Calculated properties

* Fr₂TlLaI₆ [Fm3̄m]: r2SCAN+rVV10 energy separation between the two highest valence bands 0.70 eV
* YBiTe₃ [P2₁/m]: r2SCAN+rVV10 electric field gradient (EFG) V_zz at yttrium nuclei -0.37 ×10²¹ V/m², asymmetry parameter of the electric field gradient at Y 0.64, electric field gradient (EFG) V_zz at bismuth nuclei 5.50 ×10²¹ V/m², asymmetry parameter of the electric field gradient at Bi 0.69, modulus of the bismuth nuclear quadrupole coupling e²Qq/h 56.1 MHz, highest Bi NQR frequency 8.97 MHz
* CaMgAg4 [P6/mmm]: DFT (r2SCAN) Ca-3d N(E_F) per eV per Ca atom 0.50, Ag-4d N(E_F) per eV per Ag atom 0.032
* Ca₃In₂As₄ [Pnnm]: r2SCAN+rVV10 stiffness coefficient c11 69.2 GPa, stiffness coefficient c12 24.8 GPa, stiffness coefficient c13 34.5 GPa, stiffness coefficient c22 102 GPa, stiffness coefficient c23 36.3 GPa, stiffness coefficient c33 115 GPa